gaseous Mo(CO)(NO) (name: carbonyl(nitrosyl)molybdenum) was studied in G0W0@ωB97X-D3(BJ)//ωB97X-D3(BJ) (remark: not checked against measurements; a ground state's spin is unsure), where its binding energy of occupied level 1 counted down from the HOMO, degenerate levels counted once equals 7.2 eV, its binding energy of occupied level 2 counted down from the HOMO, degenerate levels counted once equals 7.3 eV, its binding energy of occupied level 3 counted down from the HOMO, degenerate levels counted once equals 7.6 eV, its binding energy of occupied level 4 counted down from the HOMO, degenerate levels counted once equals 8.4 eV, its binding energy of occupied level 5 counted down from the HOMO, degenerate levels counted once equals 8.4 eV and its binding energy of occupied level 6 counted down from the HOMO, degenerate levels counted once equals 8.7 eV.
Within one-shot HSE06 on r²SCAN+rVV10 orbitals and geometries, a free-standing (001) film of 3 cation layers cut from α-PbO2-type (Pbcn) SnO2 (indexed on a 4.7 × 5.7 × 5.2 Å cell, bare) (remark: not checked against measurements) is found to have a surface formation energy (mean of both faces) of 1.61 J m⁻², a relative energy E_rel (bulk P42/mnm rutile = 0) of 968.9 meV per cation and a bulk energy difference ΔE (parent crystal minus P42/mnm rutile) of 59.5 meV per cation.
Within rev-vdW-DF2, the reaction Ti(HN(CH3)2)CpN* → TiCpN* + HN(CH3)2* on N/Ti-terminated TiN(100) (remark: this method missed its lab check) is found to have an activation energy (E_a) relative to the adsorbed reactant state of 1.05 eV.
Within HSE06 ΔSCF on r²SCAN+rVV10 geometries, a Cl atom (in Cl3Zr; bonded to Zr; one of 2 alike) of the adsorbed product of the step O-H* + ZrCl4 → O-ZrCl3* + HCl on hydroxylated β-Ga₂O₃(010) (5.8 terminal OH/nm², 5.8 bridging OH/nm²) (surface coverage 0.73 nm⁻²) (remark: its lab check passed, but had no case like this; the product may have lower forms) is found to have a Cl 2p3/2 BE (vs. E_vac of the adsorbate-free surface, one-point calibration to experiment) of 203.32 eV.